NaLaTiO4 (P4/nmm, no. 129) by DFT (r2SCAN) => m*_DOS (electrons) 2.5 m_0, effective conduction band density of states (300 K) 9.9e+19 cm^-3, E_CB2 − E_CB1 0.00 eV, effective mass of holes 6.7 m_0, density-of-states mass md* for holes 14 m_0, VB effective density of states at 300 K 1.3e+21 cm^-3
CrSbSe3 (P21/m) by r2SCAN+rVV10 => mean Bader charge on chromium atoms 1.23 e, mean Bader charge on antimony atoms 1.00 e, mean Bader charge on selenium atoms -0.74 e
Cs2NaSnSb2 (Ibam) by r2SCAN+rVV10 => reflectance dip wavelength 620 nm, reflectance at the dip 28 %
triclinic K2Cr2O7 by DFT (r2SCAN) => effective mass of holes at 2° to the bc-plane normal 16 m_0
Ca3YSn12 (P4/mmm, no. 123) by DFT (r2SCAN) (remark: metallic, and in good metals electrons carry most of the heat) => K/μ 2.01, speed of sound (longitudinal) 3.69 km s⁻¹, sound velocity vT (shear mode) 2.02 km s⁻¹, average sound velocity 2.25 km s⁻¹, Debye temperature θD 225 K, minimum phonon thermal conductivity 0.48 W/m-K
Ac3RuO8 (C2/m) by DFT (r2SCAN) => zz component of the Ru electric-field-gradient tensor in its principal axis system 14.4 ×10²¹ V/m², EFG asymmetry parameter η at the Ru site 0.01, magnitude of the Ru quadrupole coupling constant 160 MHz, highest ν_NQR(Ru) 48.0 MHz
La4Mg3Ge (P4/mmm) by DFT (r2SCAN) => formation energy -0.3 eV per atom
Y3Co8 (Im-3m, no. 229) by DFT (r2SCAN) => average Bader volume per Y atom 15.8 Å³, average Bader volume per Co atom 14.9 Å³
Ti3NiC (Cmcm, no. 63) by DFT (r2SCAN) => CIELAB lightness 74, a* value 6, color parameter b* 3, CIELAB chroma C* 7
PbHgO (P4/nmm, no. 129) by r2SCAN+rVV10 => interband contribution to ε2 at 0.5 eV 0.00, interband contribution to ε2 at 0.75 eV 0.00, interband contribution to ε2 at 1 eV 0.00, interband contribution to ε2 at 1.25 eV 0.00, interband contribution to ε2 at 1.5 eV 0.08, interband contribution to ε2 at 2 eV 2.2
La8P3S5 (R-3m) by r2SCAN+rVV10 => reflectance dip wavelength 670 nm, reflectance at the dip 4 %
Ba2La3Si7 (P-62m, no. 189) by DFT (r2SCAN) (remark: metallic, and in good metals electrons carry most of the heat) => K/μ 1.83, speed of sound (longitudinal) 4.63 km s⁻¹, sound velocity vT (shear mode) 2.60 km s⁻¹, average sound velocity 2.90 km s⁻¹, Debye temperature θD 291 K, minimum phonon thermal conductivity 0.62 W/m-K
PdPt5Cu6 (P2/m, no. 10) by DFT (r2SCAN) => NN Pt–Cu separation 2.62 Å, NN Pd–Cu separation 2.63 Å
FeNb4S8 (P63/mmc, no. 194) by DFT (r2SCAN) => number of electrons in occupied 3d states per Fe atom 6.2, band center ε_3d − EF of occupied Fe states -4.31 eV, number of electrons in occupied 4d states per Nb atom 4.1, number of electrons in occupied 3p states per S atom 4.5, band center ε_3p − EF of occupied S states -3.73 eV
Cs3Ba2NpSe6 (C2/m, no. 12) by r2SCAN+rVV10 => separation of the two highest valence bands in the VBM spin channel 0.14 eV
Zr4ZnAl (I422, no. 97) by DFT (r2SCAN) => mean Bader charge on zirconium atoms 0.66 e, mean Bader charge on zinc atoms -1.71 e, mean Bader charge on aluminum atoms -0.75 e